First-principles data

When a random alloy of Ba₁.₅Sr₁.₅V₂O₈ in R-3m is calculated with DFT-HSE06, the gaps to the conduction edge at other points (near k = (0.38, 0, 1.13)) is 5.42 eV and the gaps to the conduction edge at other points (Γ) is 5.63 eV.
When W on Si's site in Si2ON2 in Cmc21 is calculated with r2SCAN with HSE06 band edges, the transition level above valence band (+1/0) is 3.10 eV, the transition level below conduction band (+1/0) is 3.51 eV, the transition level above valence band (0/-1) is 4.77 eV, the transition level below conduction band (0/-1) is 1.84 eV, the transition level above valence band (-1/-2) is 5.09 eV and the transition level below conduction band (-1/-2) is 1.52 eV.
We ran r2SCAN+rVV10 with HSE06 band edges on Si vacancy in Al2SiTe in I-42d (remark: further charges may be stable) and found that its transition level above valence band (+2/0) is 0.28 eV, its transition level below conduction band (+2/0) is 1.31 eV, its transition level above valence band (0/-1) is 1.13 eV, its transition level below conduction band (0/-1) is 0.45 eV, its transition level above valence band (-1/-2) is 1.24 eV and its transition level below conduction band (-1/-2) is 0.34 eV.
We ran r2SCAN with HSE06 band edges on S_Si in olivine-type Mg₂S₄Si and found that its transition level above valence band (+2/0) is 1.31 eV, its transition level below conduction band (+2/0) is 2.71 eV, its transition level above valence band (0/-1) is 2.29 eV, its transition level below conduction band (0/-1) is 1.73 eV, its transition level above valence band (-1/-2) is 2.54 eV and its transition level below conduction band (-1/-2) is 1.49 eV.